Calculated properties

Formula  Symmetry  Case  Theory  Remark  Result
Co4Ru2NiPdCu6  Amm2  -  DFT-PBEsol  -  density of electronic states g(E) within roughly 0.4 eV on either side of the Fermi level 0.959 states/eV per atom; spin polarisation in the vicinity of the Fermi level -28.62 %; max. atomic spin moment ms 1.691 μ_B; mixing enthalpy with respect to I4mm Co2RuNiCu3 and I4mm Co2RuPdCu3 -1.359 meV/atom
intermetallic ScNiCu(100)  Cmcm, #63  3.9 Å film  DFT-r2SCAN  -  mean NN distance 2.430 angstrom; slab thickness d between the centres of the outermost atoms 1.941 angstrom; shortest nearest-neighbor distance 2.401 angstrom
titanium vanadium oxide TiVO4  Pmc2_1, #26  Va_O^{0} (next to 2 Ti and 1 V), 24-atom cell  DFT-r2SCAN  -  total magnetic moment per cell 4 μ_B; max. atomic spin moment ms 1.218 μ_B
intermetallic CaLa2Pd  Pnma, #62  -  DFT-HSE06  doubtful: it includes the strain energy of another functional's geometry  ΔEf -0.46 eV atom⁻¹
intermetallic VIr7  Fm-3m, #225  O_i^{0}, 32-atom cell  DFT-PBEsol  -  density of electronic states g(E) within roughly 0.4 eV on either side of the Fermi level 0.730 states/eV per atom
intermetallic TiCuAl  P-6m2, #187  -  DFT-PBEsol  -  wavenumber of the lowest-lying optical phonon at the Brillouin zone centre (negative if imaginary) 110.4 1/cm
intermetallic Cu3Sn(311)  Pm-3m, #221  10.3 Å film  DFT-HSE06  doubtful: it includes the strain energy of another functional's geometry  specific surface energy 1.05 J m⁻²
ordered ZnS0.8Se0.2(100)  I-4m2, #119  7.7 Å film  DFT-r2SCAN  -  mean NN distance 2.291 angstrom; slab thickness d between the centres of the outermost atoms 6.210 angstrom; shortest nearest-neighbor distance 2.260 angstrom
Ca5Mg4Y  P4/mmm  (110) surface, 8.2 Å film  DFT (LDA)  doubtful  density of electronic states g(E) within roughly 0.2 eV on either side of the Fermi level 1.057 states/eV per atom
HfW2TiSi4  Pm  Ga substituting for Si (site 1 of 4), 1 in 16  r²SCAN+SOC  -  density of electronic states g(E) within roughly 0.4 eV on either side of the Fermi level 0.458 states/eV per atom
Ru4Ni  Immm  -  SevenNet-0 (machine-learned potential)  -  atomic volume 13.3 Å³ per atom
La2TiN2TeS  I4mm, #107  -  DFT-HSE06  -  theoretical density 6.117 g cm⁻³; mean NN distance 2.445 angstrom; mean nearest-neighbor distance dNN(S) 2.414 angstrom; mean nearest-neighbor distance dNN(Te) 3.207 angstrom
TiMo3S6Se2  Pmm2, #25  Vac_Mo^{0} (next to 6 S), 24-atom cell  mBEEF  doubtful: the cell, or its vacuum, may be too small for this result  density of electronic states g(E) within roughly 0.4 eV on either side of the Fermi level 0.196 states/eV per atom
ordered Cd0.5Hg0.5Se  Cm, #8  -  DFT-HSE06  -  atomic volume 29.2 Å³ per atom
Yb6O6Se2S  P-31m, #162  -  AM05  -  computed VBM–CBM gap 0.00 eV
Ga2S2Te  I4_1md, #109  Ir_Ga, 1 in 12  DFT-PBEsol  -  lattice parameter a 7.016 angstrom; c lattice constant 10.05 angstrom; average distance from the dopant site to its 4 nearest neighbors 2.347 angstrom; atomic volume change ΔΩ/Ω0 -1.946 %